Ba3Hf2BiO9 (P-3), Eu substituting for Ba (site 2 of 2), 1 in 9 by DFT-PBEsol (remark: doubtful: the result may have an error that comes from the set-up or the analysis) → doped-site bond distance d_avg, averaged over the 12 nearest neighbours 2.928 Å